First-principles data

At the r2SCAN+rVV10 level, Ta₂W (Fmmm, orthorhombic) (under uniaxial strain of +1.5% in the [100] direction) shows an average DOS within approximately ±0.2 eV of the Fermi level of 0.877 states/eV per atom and an average band velocity magnitude at EF of 5.815 10⁵ m/s.
According to GGA-PBEsol, ordered Si₂.₅Ge₀.₅C₂ (Cm, monoclinic) (+2.25% shear, axes [100] and [010]) has an average DOS within approximately ±0.2 eV of the Fermi level of 0.116 states/eV per atom.
According to GGA-PBE, Pd₃Ni₃GeSi₂ (P6̄, hexagonal) (+1.5% equibiaxial strain in (0001)) has an average DOS within approximately ±0.2 eV of the Fermi level of 0.264 states/eV per atom, an energy difference ΔE with respect to the unstrained lattice of 1.950 meV atom⁻¹ and an average in-plane stress (tensile positive) of 1.968 GPa.
According to r²SCAN, VMoN₂ (P6̄m2, hexagonal) (in the unit cell of TiMoN₂) has an average DOS within approximately ±0.2 eV of the Fermi level of 0.513 states/eV per atom and an average band velocity magnitude at EF of 3.951 10⁵ m/s.
At the r²SCAN level, CoAg₂Cu₅ (P3m1, trigonal) shows an average DOS within approximately ±0.2 eV of the Fermi level of 0.390 states/eV per atom, a spin polarization near EF of -27.37 % and a highest spin moment of any atom of 2.014 μB.
At the RPBE level, Mg₂Sn₂As₃ (R3m, rhombohedral) shows an average DOS within approximately ±0.2 eV of the Fermi level of 0.308 states/eV per atom.
According to GGA-PBEsol, NbVW₂ (P2/m, monoclinic) (under uniaxial strain of +2.4% in the [010] direction) has an average DOS within approximately ±0.2 eV of the Fermi level of 0.804 states/eV per atom and an average band velocity magnitude at EF of 4.735 10⁵ m/s.
According to GGA-PBEsol, CuCdInO₃ (P3m1, trigonal) has an average DOS within approximately ±0.2 eV of the Fermi level of 0.300 states/eV per atom.
At the LDA+SOC level, HfNb₂CN₂ (P3m1, trigonal) shows an average DOS within approximately ±0.2 eV of the Fermi level of 0.430 states/eV per atom.
At the GGA-PBE level, Li₂LaIn (Fm3̄m, cubic) (in the unit cell of Li₂MgIn) shows an average DOS within approximately ±0.2 eV of the Fermi level of 0.223 states/eV per atom and an average band velocity magnitude at EF of 3.809 10⁵ m/s.
At the AM05 level, TiNiGe₂ (Pmn2₁, orthorhombic) shows an average DOS within approximately ±0.2 eV of the Fermi level of 0.387 states/eV per atom.
According to GGA-PBEsol, BiVTe₄ (C2/m, monoclinic) has an average DOS within approximately ±0.2 eV of the Fermi level of 0.828 states/eV per atom, a spin polarization near EF of 42.15 % and a highest spin moment of any atom of 1.439 μB.